Crystal; Space group; Theory; Remark; Highest-frequency Γ mode without LO–TO splitting [cm⁻¹]
cubic TiZrBa₂O₆; #225; PBE; without LO-TO splitting; 749